[HSE06 on r2SCAN+rVV10 geometries] wurtzite ZnO with Sc on 12.5% of the cation sites and compensating vacancies on 6.25% of the cation sites, stress-free, one quasi-random Zn39Sc6O48 cell, uniform polarization reversal through the layered hexagonal structure (remark: not checked against measurements): switching barrier = 59.4 meV per formula unit
[r2SCAN on r2SCAN+rVV10 geometries] α-cristobalite SiO2(101) with 4.9 Q³ silanols/nm², O atom (in C12H29O4Zr; bonded to H, C and Zr; donating an H bond to O) of reacted Zr(OiPr)4 (turned into C12H29O4Zr (with H from the slab, on O)), coverage 0.61 per nm² (remark: other products may be lower): Bader charge of O (ground state) = -1.23 e, Bader charge of O (with the core hole, counting its charge) = -0.80 e, adsorbate's gain of Bader electrons with the core hole (which overstates the charge transfer) = 0.09
[r2SCAN+rVV10] bare cubic TaN(100), distorted, Hf atom (bonded to 4 I, and to N of the surface) of intact adsorbed HfI4, coverage 0.65 per nm² (remark: the thin slab distorts; the surface is metastable, as it has a lower form): shortest bond length Hf-I = 2.85 Å, longest bond length Hf-I = 2.88 Å, bond length Hf-N (to the surface) = 2.08 Å, height above the adsorbate-free surface's top heavy atom = 1.6 Å
[HSE06+rVV10 on r2SCAN+rVV10 geometries] one Zr atom on free-standing monolayer h-BN with a 21.8° tilt boundary of pentagons and heptagons, with N-N bonds, where it lands from above, in a periodic sheet of 96 atoms (remark: the cell has a second, opposite boundary): highest filled level relative to the vacuum (on the atom's side) = -3.40 eV, lowest empty level relative to the vacuum (on the atom's side) = -2.13 eV